Simulation summary

Within r2SCAN+rVV10, the etch step (*O)SiF3 + HF(g) → *OH + SiF4(g) (HF breaking the last Si-O back bond; once the site has reacted with 2 HF) on a-SiO2 with F at an areal density of 4.1 × 10¹⁴ cm⁻² (at the Si atom initially coordinated to three F at 1.56, 1.57 and 1.57 Å and one O at 1.60 Å, breaking the 1.60 Å bond, 1.45 nm² supercell) (remark: one edge is a state of the slab's back; one patch of a glass that a learned potential made; one site of one small amorphous model; the surface is metastable, as it has a lower form) is found to have a highest occupied orbital energy of the initial slab on the absolute vacuum scale of -8.70 eV, a slab conduction band minimum (CBM) including surface states, relative to vacuum, before reaction of -2.14 eV and a highest occupied eigenvalue of the reacted slab, referenced to the vacuum level, with no gas-phase products present of -8.48 eV.